DFT results

## ordered Hf0.5Zr0.5O2 in Pc, monoclinic, W_Hf–Ga_Hf complex, polar orthorhombic phase, Hf and Zr in alternate (001) planes, charge -1, spin 1, about C1 symmetry, nucleus: W with 7 O at 1.99 to 2.30 Å, part of the defect and with the most spin
DFT-HSE06 results
remark: transition-metal guests' couplings missed their lab check; much of the isotropic part may be the PAW potential's error; the PAW potential made test molecules' isotropic parts too large; the orbital term is left out, and may be large; the isotropic part lacks core polarization; in a test radical the isotropic part was over 25% off the all-electron value
principal ¹⁸³W hyperfine value (smallest in size): -163 MHz
principal ¹⁸³W hyperfine value (middle in size): -191 MHz
principal ¹⁸³W hyperfine value (largest in size): -195 MHz